rhombohedral Zn2Si (space group R-3m) by AM05 => density of states within about 0.2 eV of the Fermi level 0.307 states/eV per atom